Compound & Space group & Theory & Free-carrier plasma frequency ω$_{p}$ [eV] \\
\hline
Mg-Ir compound MgIr$_{6}$ & R-3, #148 & r²SCAN, from the optical spectrum & 3.93 \\
TiVSiC & P-3m1, #164 & r²SCAN, from the optical spectrum & 3.99 \\